## Si0.5Ge0.5(100)-2×1 with 1 ML of H (one on every dimer atom), surface Ge atom (bonded to H, Si and Ge, and to O of the adsorbate; level with the adsorbate-free surface's top heavy atom) beside reacted O3 (split into O (on Si) and O2 (on Ge and Si)), surface concentration Γ = 0.82 nm⁻²
HSE06 ΔSCF on r²SCAN+rVV10 geometries results
remark: one random arrangement of the alloy; a 3p hole stands in for the 3d one; other products may be lower
core-level Ge 3d5/2 binding energy (from the vacuum level of the adsorbate-free surface, calibrated to one measured line): 34.55 eV
core-level Ge 3d5/2 binding-energy shift (relative to the substrate's own line): 0.87 eV

## bare (010) surface of NiSi (space group Pnma, b < a and b < c), Ge atom (bonded to 3 H, and to 2 Ni of the surface) of intact adsorbed GeH4, surface concentration Γ = 0.89 nm⁻²
r²SCAN ΔSCF on r²SCAN+rVV10 geometries results
remark: its lab check passed, but had no case like this; the thin slab distorts; the surface is metastable, as it has a lower form; partly dissociated, with a bond stretched by over 18%; a 3p hole stands in for the 3d one; at best metastable, as a reacted form is lower
core-level Ge 3d5/2 binding energy (from the Fermi level, calibrated to one measured line): 29.87 eV